Simulation summary

With r²SCAN+rVV10, we obtain for the reaction Si-O + CH3OH → Si-OCH3 + H-O of one molecule with one Si-O bond in hydrogen-free silicon oxycarbide glass with 9 atomic percent carbon (simulated as Si42C10O64) (one 1.67 Å bond screened for a low transition-state energy, first shell of attacked Si: 4 O, of leaving O: 2 Si at 133° from the bond, before the molecule is introduced) (remark: the glass is a bond-switching model) a net charge on the attacked Si by Bader partitioning of 3.26 e and a QTAIM charge of the leaving O atom of -1.61 e.